Calculations on Ba2BiInTe5 (#36) with HSE06 yield a theoretical bandgap of 1.39 eV. With r2SCAN, we obtain for NaPt2Se3 (R-3m) a theoretical bandgap of 0.88 eV. With r2SCAN+D4, we obtain for C5H2N3Cl (#25) a theoretical bandgap of 2.97 eV. With HSE06, we obtain for Mg4TiSi3O12 (#1) a theoretical bandgap of 6.25 eV. Calculations on K4LiIO6 (#12) with r2SCAN yield a theoretical bandgap of 2.93 eV. With r2SCAN, we obtain for Li2PdTeO6 (#146) a theoretical bandgap of 2.34 eV. With r2SCAN, we obtain for BePt(CN)2 (P42/mmc) a theoretical bandgap of 0.00 eV. With r2SCAN+U, we obtain for CsAgNiF6 (F222) a theoretical bandgap of 0.60 eV. Calculations on Li3TeS3Br (#160) with HSE06 yield a theoretical bandgap of 3.10 eV. With DD-r2SCANH with spin-orbit coupling, we obtain for ThCl4 (#88) a theoretical bandgap of 6.63 eV. Calculations on Pb2LuNbO6 (#146) with HSE06 yield a theoretical bandgap of 4.05 eV. Calculations on NaYCu2O4 (#123) with r2SCAN yield a theoretical bandgap of 0.23 eV. Calculations on Al2Se3 (P61) with HSEsol yield a theoretical bandgap of 2.89 eV. Experiment gives Al2Se3 (α) a band gap of 3.1 eV. With HSE06, we obtain for SrSe11O23 (#1) a theoretical bandgap of 4.53 eV. With HSEsol, we obtain for CsKP3 (Fmmm) a theoretical bandgap of 1.43 eV. Calculations on Sr2GdSbO6 (#14) with r2SCAN yield a theoretical bandgap of 4.53 eV. With PBE0, we obtain for BaSiF6 (#216) a theoretical bandgap of 10.77 eV. With HSEsol, we obtain for Cs2CuSb (#63) a theoretical bandgap of 1.83 eV. With HSE06, we obtain for RaCuScSe2S (#63) a theoretical bandgap of 1.63 eV. With HSE06, we obtain for CsCoO2 (#122) a theoretical bandgap of 2.89 eV. Calculations on NO3Cl (#36) with rev-vdW-DF2 yield a theoretical bandgap of 2.96 eV. With HSEsol, we obtain for KCdSb (P-6m2) a theoretical bandgap of 0.61 eV. Calculations on WMn4B5 (#88) with r2SCAN yield a theoretical bandgap of 0.00 eV. With HSE06, we obtain for NaBiO2 (#105) a theoretical bandgap of 2.38 eV.